PbSr3O4 (I4mm); rVV10 (remark: doubtful: the cell and its end members may not have kept one structure); alloy formation enthalpy from the P4/nmm parent compounds PbO and SrO -12.49 meV/atom